Simulation summary

compound & space group & method & remark & binding energy of the lowest-lying singlet exciton with one-shot GW energies [eV] \\
\hline
Zn$_{2}$SeS & P-4m2 & the Wannier-Mott model (on r2SCAN's masses and permittivity) & by the Wannier-Mott model & 0.0425 \\
HgZn$_{2}$S$_{3}$ & Fdd2 & the Wannier-Mott model (on r2SCAN's masses and permittivity) & by the Wannier-Mott model & 0.0351 \\